According to HSE06, substitutional C on an O site with added H near the amorphous Al$_2$O$_3$/amorphous InGaZn$_4$O$_7$ interface (0.3 Å into the amorphous Al2O3 from interface 1) (remark: one site in one model; one charge is only metastable; includes a wider rearrangement of the stack; this method missed its lab check) has a Fermi level above the amorphous InGaZn$_4$O$_7$ VBM at which charge states +3 and +2 have equal formation energy of 3.26 eV.
At the TASK level, an O vacancy with added NH near the a-HfO$_2$/a-InGaZn$_4$O$_7$ interface (0.6 Å into the amorphous InGaZn4O7 from interface 1) (remark: one site in one model; a metastable level in HSE06; the glass itself may hold the carrier; the passivant doesn't stay bonded at the defect; includes a wider rearrangement of the stack; an unsure charge correction; its depth differs with its charge; the same calculation in HSE06 missed its lab check) shows a Fermi level above the amorphous InGaZn$_4$O$_7$ VBM at which charge states +6 and +5 have equal formation energy of 1.57 eV.